Computed values

compound, space group, system, functional, result
Y₂CdSe₄, I4₁/amd, "S_Se center, substituted fraction x = 1/16", HISS, calculated largest energy gap near the Fermi level 1.896 eV; calculated energy gap between occupied and unoccupied states 1.896 eV
TaVMo2O11, R3m, "sheet, 1 layer", HSE06+D3, calculated minimum direct band gap 2.639 eV
In₄Sn, C2/m, "Al_Sn center, substituted fraction x = 1/6", PBEsol, ΔE_sub 0.2 eV
(010) LaYIrGa surface, Amm2, d_slab = 6.2 Å, BLYP, work function 2.2 eV